First-principles data

At the r2SCAN ΔSCF on r2SCAN+rVV10 geometries level, a surface Ni atom (bonded to H and 9 Ni, and to N of the adsorbate; 0.2 Å above the adsorbate-free surface's top heavy atom) beside the adsorbed product of the step NH3 → NH2* + H* (NH3 dissociates at a bond to H) on Ni(111) (clean surface) (coverage 1.20 × 10¹⁴ cm⁻²) (remark: the product may have lower forms; about the mean of a spin-split line) shows a binding energy offset of the nickel 2p3/2 photoemission peak from the substrate's own peak of 0.14 eV, an initial-state Ni 2p3/2 chemical shift referenced to the substrate signal of -0.13 eV and a relaxation contribution to the Ni 2p3/2 chemical shift with respect to the substrate peak of 0.27 eV.

According to PBEsol ΔSCF on r2SCAN+rVV10 geometries, a Ni atom (in C3NiO3; bonded to 3 C, and to O of the surface) of the adsorbed product of the step Ni(CO)4 → Ni(CO)3* + CO on hydroxylated α-cristobalite SiO2(101) (single silanols, 4.9 OH/nm²) (coverage 0.61 × 10¹⁴ cm⁻²) (remark: not checked against measurements; the product may have lower forms; less sure for a transition metal in a compound) has a ΔBE(Ni 2p3/2) vs. gas-phase Ni(CO)4 (reference Ni bonded to 4 C) of -1.65 eV.